Calculated properties

| Formula | Space group | Functional | 450 nm reflectance [%] | 550 nm reflectance [%] | 633 nm reflectance [%] | 650 nm reflectance [%] |
|---|---|---|---|---|---|---|
| Ba2PdGa4Ge3 | P-4m2 | DFT-r2SCAN | 56 | 54 | 55 | 54 |
| Rh5CuAl6 | Immm | DFT-r2SCAN | 38 | 48 | 57 | 59 |
| HfCo4Ir | F-43m | DFT-r2SCAN | 55 | 51 | 59 | 61 |
| Mg2Ag2Au3 | C2/m | DFT-r2SCAN | 65 | 73 | 81 | 83 |
| Zr6P2O | C2/m | DFT-r2SCAN | 52 | 53 | 53 | 54 |
| BaCu2Al3 | P6/mmm | DFT-r2SCAN | 55 | 66 | 65 | 64 |
| Rh4Pt2Sn2B | I4/mmm | DFT-r2SCAN | 58 | 63 | 63 | 63 |
| Ba2PdZn4Si3 | P-4m2 | DFT-r2SCAN | 55 | 54 | 50 | 50 |
| CaZrBi2 | R-3m | r²SCAN+rVV10 | 40 | 34 | 33 | 33 |
| TaNi4Ga | C2/m | DFT-r2SCAN | 50 | 48 | 48 | 48 |
| La5Ni2Si | I4/mcm | DFT-r2SCAN | 58 | 59 | 59 | 59 |
| Y2InSn | Amm2 | DFT-r2SCAN | 40 | 42 | 43 | 42 |